| Formula | Case | Theory | Shortest bond from adsorbate N to surface Rh [Å] |
|---|---|---|---|
| N$_{2}$ adsorption complex on clean Rh(111) | coverage 1.01 per nm², intact | rev-vdW-DF2 | 1.93 |